Calculated properties

* Si3≡C• adatom over a second-layer C near the polar-face nitrided SiO2/4H-SiC interface, 0.5 Å into the amorphous SiO2 from interface 1, the Si face, (0001), of 4H-SiC against nitrided SiO2, total charge -1, reaction: C-H + H in a bond of the channel → bare C + H2: HSE06 + transition-state theory with a kT/h prefactor (remark: one path at one site in one model; the bonds that change differ from those named; a lower spin state wasn't relaxed; this method missed its lab check) lg(kf/s⁻¹), ZPE-corrected, at 125 °C -40.3, lg(kf/s⁻¹), ZPE-corrected, at 400 °C -18.4, log10 of the ZPE-corrected reverse rate constant in s⁻¹ at 125 °C 3.0, log10 of the ZPE-corrected reverse rate constant in s⁻¹ at 400 °C 7.3